Cd₄SSeTe₂ (space group Pmm2) was studied in PET-MAD-S 1.6 (machine-learned potential) (remark: without LO-TO splitting), where its top zone-centre optical mode equals 194 cm^-1.